First-principles data

When the P⁻ + Cl dissociation channel of gas-phase PCl⁻ is calculated with ωB97M-V//ωB97X-D3(BJ) (remark: not checked against measurements), the energy change on dissociation at 0 K is 3.83 eV. We ran ωB97M-V//ωB97X-D3(BJ) on gas-phase bond cleavage in AuBr₃⁻ yielding AuBr₂ + Br⁻ (remark: not checked against measurements) and found that its energy change on dissociation at 0 K is 2.13 eV. When the gas-phase dissociation Pt(MeCp)⁻ (rearranged) → Pt⁻ + MeCp is calculated with ωB97M-V//ωB97X-D3(BJ) (remark: not checked against measurements), the energy change on dissociation at 0 K is 2.04 eV. When the gas-phase reaction MgH₂⁻ → MgH⁻ + H is calculated with ωB97M-V//ωB97X-D3(BJ) (remark: not checked against measurements; the ion is at best metastable), the energy change on dissociation at 0 K is 2.20 eV.